First-principles data

gas-phase bond fission of HfH3 yielding HfH2 + H by r2SCAN-D4//ωB97X-D3(BJ) (remark: not checked against measurements) → BDE at 0 K 3.19 eV
the gas-phase dissociation CH3C≡CH → C2H + CH3, parent molecule: propyne by PBE0-D3(BJ)//ωB97X-D3(BJ) (remark: not checked against measurements) → BDE at 0 K 5.48 eV
gas-phase dissociation NiPr → iPr + N, parent molecule: isopropylnitrene by PBE0-D3(BJ)//ωB97X-D3(BJ) (remark: not checked against measurements) → BDE at 0 K 3.18 eV
gas-phase dissociation C3H6 → allyl + H, parent molecule: propene, allyl: allyl radical by ωB97M-V//ωB97X-D3(BJ) (remark: not checked against measurements) → BDE at 0 K 3.70 eV
gas-phase bond fission of CH2BrI yielding CH2I + Br by r2SCAN-D4//ωB97X-D3(BJ) (remark: not checked against measurements) → BDE at 0 K 2.60 eV
gas-phase dissociation BHEt → BEt + H by r2SCAN-D4//ωB97X-D3(BJ) (remark: not checked against measurements) → BDE at 0 K 3.53 eV
the gas-phase dissociation GaH2I → GaHI + H by PBE0-D3(BJ)//ωB97X-D3(BJ) (remark: not checked against measurements) → BDE at 0 K 3.10 eV
gas-phase bond fission of CH3CHF2 yielding CH3CHF + F, parent molecule: 1,1-difluoroethane by r2SCAN-D4//ωB97X-D3(BJ) (remark: not checked against measurements) → BDE at 0 K 5.00 eV
gas-phase dissociation Ti(MeCp)I3 → TiI3 + MeCp by r2SCAN-D4//ωB97X-D3(BJ) (remark: not checked against measurements; the double hybrid and the other functionals disagree) → BDE at 0 K 3.29 eV
gas-phase dissociation GeF4(thf) → GeF4 + THF, thf: tetrahydrofuran by r2SCAN-D4//ωB97X-D3(BJ) (remark: not checked against measurements) → BDE at 0 K 0.65 eV
the gas-phase dissociation SiCpF → SiF + Cp by r2SCAN-D4//ωB97X-D3(BJ) (remark: not checked against measurements) → BDE at 0 K 3.20 eV
the gas-phase dissociation HfEtCl3 → HfEtCl2 + Cl by PBE0-D3(BJ)//ωB97X-D3(BJ) (remark: not checked against measurements) → BDE at 0 K 5.39 eV
gas-phase bond fission of Mg(CF3)Cl yielding Mg(CF3) + Cl by r2SCAN-D4//ωB97X-D3(BJ) (remark: not checked against measurements) → BDE at 0 K 4.67 eV
gas-phase bond fission of CF3CH2CHF2 yielding CF3CH2CHF + F, parent molecule: 1,1,1,3,3-pentafluoropropane by ωB97M-V//ωB97X-D3(BJ) (remark: not checked against measurements) → BDE at 0 K 5.11 eV
gas-phase bond fission of SnH2Br2 yielding SnH2Br + Br by B2GP-PLYP-D3(BJ)//ωB97X-D3(BJ) (remark: not checked against measurements) → BDE at 0 K 3.31 eV
HC3N → C2H + CN (gas phase), parent molecule: cyanoacetylene by CCSD(T)//ωB97X-D3(BJ) (remark: not checked against measurements) → BDE at 0 K 6.49 eV